formula & space group & system & method & remark & top optical phonon [cm-1] \\
\hline
WTiO$_{4}$ & I-4m2 & (001) plane strained biaxially by +1% & PET-MAD-S 1.6 (machine-learned potential) & without LO-TO splitting & 569 \\
NbVC & P3m1 & - & MACE-MPA-0 (machine-learned potential) & without LO-TO splitting & 516 \\